G0W0@ωB97X-D3(BJ)//ωB97X-D3(BJ) run on gaseous AsCl2(hmds), name: (bis(trimethylsilyl)amino)dichloroarsine (remark: not checked against measurements) finished: electron binding energy of occupied level 18, numbered downward from the highest with degenerate levels taken together = 22.2 eV, electron binding energy of occupied level 19, numbered downward from the highest with degenerate levels taken together = 23.1 eV, electron binding energy of occupied level 20, numbered downward from the highest with degenerate levels taken together = 24.4 eV, electron binding energy of occupied level 21, numbered downward from the highest with degenerate levels taken together = 24.9 eV, electron binding energy of occupied level 22, numbered downward from the highest with degenerate levels taken together = 26.5 eV